PbTaVS6, sheet by DFT (PBEsol) → IP 6.05 eV
Sn3Si3C4Ge2 (P3m1) by DFT (PBE) → enthalpy of formation 0.44 eV atom⁻¹
PbZrO3 (P4mm), -0.75% biaxial strain in the (001) plane by DFT (PBEsol) → cell parameter a 4.083 angstrom, unit cell dimension c 4.288 angstrom, mass per unit volume 8.048 g/cm^3, average nearest-neighbor distance 2.125 angstrom, shortest bond length from Zr to its first coordination sphere 1.969 angstrom, maximum first-shell bond length around zirconium 2.320 angstrom [expt.: unstrained PbZrO3 (Pbam): density = 8.3 g/cm³]
In2Ga2AlSb5 (Imm2) by PBE+D3(BJ) (remark: doubtful: so small a gap may close between the k-points) → calculated band gap 0.05 eV
Zr2AlC MAX phase, -2% biaxial strain in the (0001) plane by DFT (r2SCAN) → V/N 16.9 Å^3/atom
WMoS4 (P-3m1), -0.5% biaxial strain in the (0001) plane by r2SCAN+D3(BJ)+SOC → strain energy per atom 0.844 meV/atom, average in-plane normal stress (+ tensile, − compressive) -1.531 GPa
In4PAs3 (P-43m), +0.8% uniaxial strain along [111] by PET-OMAD-S (machine-learned potential) → V/N 27.6 Å^3/atom
InHgO (Cmme) by DFT (PBEsol) → average nearest-neighbor distance 2.292 angstrom, cell parameter a 6.711 angstrom, b 10.28 angstrom, unit cell dimension c 3.449 angstrom
inverse perovskite Ca3PbO by DFT (PBE) → bulk modulus B0 50 GPa
CrFe4 (C2/m), +2.4% uniaxial strain along [001] by DFT (PBEsol) (remark: doubtful) → electronic DOS in a window of about ±0.2 eV centered on the Fermi energy 0.844 states/eV per atom, spin polarization P close to the Fermi level 26.91 %, largest on-site spin moment 2.262 μB, strain energy per atom 6.329 meV/atom, uniaxial tensile stress (negative in compression) 7.717 GPa
In2GaAlS6 (P-6m2) by DFT (r2SCAN) → wavenumber of the lowest-lying optical phonon at the Brillouin zone centre (negative if imaginary) -110.4 cm-1
AlGa3Sb4 (P3m1), at 2 GPa by SevenNet-0 (machine-learned potential) → V/N 28.9 Å^3/atom
AuCuO4Br2, sheet by DFT (PBE) → hole conductivity effective mass (directional harmonic mean) 0.840 m₀
Bi4AsO4I (C2/m), +1.5% uniaxial strain along [001], other dimensions held by r2SCANh → calculated band gap 0.93 eV
LaPIn2O6 (P-3m1) by MACE-MPA-0+D3(BJ) (machine-learned potential) (remark: without LO-TO splitting) → maximum zone-center phonon frequency (no LO-TO splitting) 567 cm-1
In3Na5O4 (P2) by PBEsol+D3(BJ) (remark: doubtful: it includes the strain energy of another functional's geometry) → enthalpy of formation -1.07 eV atom⁻¹